First-principles data

At the r²SCAN+rVV10 level, melt-quenched amorphous HfSrAlZrOx (Hf:Sr:Al:Zr = 58:29:7:6) (remark: a learned potential made the glass; this method failed its lab check; its conductivities tend to be low) shows a Allen-Feldman thermal conductivity (600 K) of 0.805 W/(m K).

According to r²SCAN+rVV10, amorphous Nb78Ga15Si7 oxide (remark: a learned potential made the glass; this method failed its lab check; its conductivities tend to be low) has a Allen-Feldman thermal conductivity (100 K) of 0.394 W/(m K), a Allen-Feldman thermal conductivity (150 K) of 0.529 W/(m K), a Allen-Feldman thermal conductivity (200 K) of 0.623 W/(m K), a Allen-Feldman thermal conductivity (250 K) of 0.690 W/(m K), a Allen-Feldman thermal conductivity (400 K) of 0.807 W/(m K) and a Allen-Feldman thermal conductivity (500 K) of 0.846 W/(m K).

According to r²SCAN+rVV10, melt-quenched amorphous TaBiTiHfOx (Ta:Bi:Ti:Hf = 58:19:16:7) (remark: a learned potential made the glass; this method failed its lab check; its conductivities tend to be low) has a Allen-Feldman thermal conductivity (100 K) of 0.340 W/(m K), a Allen-Feldman thermal conductivity (150 K) of 0.468 W/(m K), a Allen-Feldman thermal conductivity (200 K) of 0.563 W/(m K), a Allen-Feldman thermal conductivity (250 K) of 0.633 W/(m K), a Allen-Feldman thermal conductivity (400 K) of 0.751 W/(m K) and a Allen-Feldman thermal conductivity (500 K) of 0.789 W/(m K).

According to r²SCAN+rVV10, melt-quenched amorphous Hf-Al-Si-O-N (cation ratio Hf:Al:Si = 50:39:11, N/(N+O) = 0.13) (remark: a learned potential made the glass; this method failed its lab check; its conductivities tend to be low) has a Allen-Feldman thermal conductivity (600 K) of 0.998 W/(m K).